Crystal & Symmetry & System & Functional & Result & experimental value \\
\hline
Pt$_4$IrRh$_2$Ni$_2$Co & P4mm, tetragonal & - & DFT (PBEsol) & volume 13.3 Å³ per atom & - \\
YTlSe$_2$ & R$\bar{3}$m, rhombohedral & - & r2SCAN meta-GGA & density 6.43 g/cm³; energy above competing phases -48 meV/atom; cohesive energy 4.43 eV/atom & YTlSe2 (monoclinic): density = 6.34 g/cm³ (X-ray) \\
NaPr9Si6O24S2 & P3 & - & r2SCAN meta-GGA & volume 14.0 Å³ per atom & - \\
Al$_2$Mg$_{15}$LiTe$_{18}$ & P$\bar{1}$, triclinic & - & HSE06 hybrid DFT & theoretical band gap 2.39 eV & - \\
ZrMgLa$_2$O$_6$ & P2$_1$/c, monoclinic & (010) facet, against: GaAs & r2SCAN meta-GGA & semilocal ionisation energy 6.30 eV; semilocal electron affinity 1.51 eV & - \\
Ga$_2$LiCsTe$_2$Se$_2$ & P2, monoclinic & - & r2SCAN+rVV10 & net magnetic moment 0.00 μB per atom & - \\
Ga$_2$Ta$_2$C & P6$_3$/mmc, hexagonal & - & r2SCAN+rVV10 & formation energy -0.47 eV per atom & - \\
TiZn$_2$O$_4$ & Imma, orthorhombic & - & derived from the study of a defect (r2SCAN, against HSE06's band edges), and from the study of self-trapping (r2SCAN, with the carrier's self-interaction removed) & cost of replacing a hole by a proton -0.86 eV & - \\